DFT results

monoclinic SbAlPAs in Cm; WC; density of states N(E) averaged over approximately E_F ± 0.4 eV: 0.185 states/eV per atom
Au2ClF3 in C2, C2 order with 38% unlike pairs; PBEsol+D3 (remark: doubtful: it includes the strain energy of another functional's geometry); configurational energy relative to the ordered C2 structure containing 50% unlike pairs: 27.35 meV per atom